Simulation summary

compound  symmetry  functional  theoretical band gap [eV]
BaBi2S3O3  Cm  HISS  1.53